Computed values

| Crystal | Symmetry | Method | Result |
|---|---|---|---|
| Ba$_2$Pd$_2$Sn | Immm, No. 71 | r²SCAN | unscreened free-carrier plasma energy ħω_p 3.57 eV; minimum unscreened ħω_p over polarizations 1.54 eV; lowest plasmon frequency 9.12 eV; solar absorptance at zero transmittance 48 %; visible light transmittance of a 10 nm film 35 %; hyperbolic bandwidth 0.00 eV |
| CaSc5Se6 | C2/m | r²SCAN | unscreened free-carrier plasma energy ħω_p 3.97 eV; minimum unscreened ħω_p over polarizations 3.27 eV; lowest plasmon frequency 2.25 eV; transparency bandwidth above the plasmon resonance 0.00 eV; plasmonic figure of merit −ε′/ε″ at 633 nm 1.1; solar absorptance at zero transmittance 43 % |
| Bi$_2$Cu$_2$ScO$_4$S$_2$ | I4/mmm, No. 139 | r2SCAN+rVV10 | unscreened free-carrier plasma energy ħω_p 1.76 eV; minimum unscreened ħω_p over polarizations 0.49 eV; lowest plasmon frequency 1.00 eV; transparency bandwidth above the plasmon resonance 0.49 eV; solar absorptance at zero transmittance 74 %; visible light transmittance of a 10 nm film 70 % |
| Hf$_2$Nb$_2$C$_3$ | C2/m, No. 12 | r²SCAN | unscreened free-carrier plasma energy ħω_p 3.79 eV; minimum unscreened ħω_p over polarizations 3.14 eV; lowest plasmon frequency 21.86 eV; solar absorptance at zero transmittance 49 %; visible light transmittance of a 10 nm film 31 %; hyperbolic bandwidth 0.00 eV |
| FeNiP | I$\bar{4}$m2, No. 119 | r²SCAN | unscreened free-carrier plasma energy ħω_p 2.59 eV; minimum unscreened ħω_p over polarizations 1.63 eV; lowest plasmon frequency 21.52 eV; plasmonic figure of merit −ε′/ε″ at 633 nm 0.04; solar absorptance at zero transmittance 42 %; visible light transmittance of a 10 nm film 22 % |
| BaZn$_2$Ga$_2$ | P4/nmm, No. 129 | r²SCAN | unscreened free-carrier plasma energy ħω_p 5.38 eV; minimum unscreened ħω_p over polarizations 4.64 eV; lowest plasmon frequency 11.21 eV; plasmonic figure of merit −ε′/ε″ at 633 nm 0.08; solar absorptance at zero transmittance 39 %; visible light transmittance of a 10 nm film 27 % |
| ordered Y$_3$BiTe$_{0.5}$Se$_{1.5}$ | C2/m, No. 12 | r2SCAN+rVV10 | unscreened free-carrier plasma energy ħω_p 3.21 eV; minimum unscreened ħω_p over polarizations 2.76 eV; lowest plasmon frequency 15.57 eV; solar absorptance at zero transmittance 56 %; visible light transmittance of a 10 nm film 53 %; hyperbolic bandwidth 0.30 eV |
| CaCu8Sb4 | I4/m | r²SCAN | unscreened free-carrier plasma energy ħω_p 3.76 eV; minimum unscreened ħω_p over polarizations 2.91 eV; lowest plasmon frequency 14.29 eV; solar absorptance at zero transmittance 45 %; visible light transmittance of a 10 nm film 24 %; hyperbolic bandwidth 0.00 eV |
| Au$_2$ZrSn | I4/mmm, No. 139 | r²SCAN | unscreened free-carrier plasma energy ħω_p 5.71 eV; minimum unscreened ħω_p over polarizations 5.33 eV; lowest plasmon frequency 12.48 eV; solar absorptance at zero transmittance 39 %; visible light transmittance of a 10 nm film 17 %; hyperbolic bandwidth 0.00 eV |
| La2InSn9 | P4/mmm | r²SCAN | unscreened free-carrier plasma energy ħω_p 4.49 eV; minimum unscreened ħω_p over polarizations 4.35 eV; lowest plasmon frequency 13.22 eV; plasmonic figure of merit −ε′/ε″ at 633 nm 1.0; solar absorptance at zero transmittance 20 %; visible light transmittance of a 10 nm film 16 % |
| SrCaFeO4 | I4mm | r2SCAN+U | unscreened free-carrier plasma energy ħω_p 2.51 eV; minimum unscreened ħω_p over polarizations 0.79 eV; lowest plasmon frequency 1.49 eV; transparency bandwidth above the plasmon resonance 1.02 eV; solar absorptance at zero transmittance 72 %; visible light transmittance of a 10 nm film 78 % |
| Co$_2$Ga$_3$ | P$\bar{3}$m1, No. 164 | r²SCAN | unscreened free-carrier plasma energy ħω_p 4.76 eV; minimum unscreened ħω_p over polarizations 4.12 eV; lowest plasmon frequency 16.19 eV; solar absorptance at zero transmittance 47 %; visible light transmittance of a 10 nm film 39 %; hyperbolic bandwidth 0.00 eV |